- NaLiC2 [Imm2], +2% biaxial strain in the (010) plane: PET-OMAD-S (machine-learned potential) lowest optical phonon frequency at Γ (imaginary shown as negative) 150.8 cm^-1
- ScGaAl2O6 [R3]: DFT-PBEsol electron band mass 0.44 mₑ
- Ti2Ag [I4/mmm], 1.5 GPa: SCAN density of states N(E) averaged over approximately E_F ± 0.2 eV 0.627 states/eV per atom, average Fermi velocity 3.621 10⁵ m/s
- ScGaAlN3 [P3m1]: DFT-PBE ε_s 44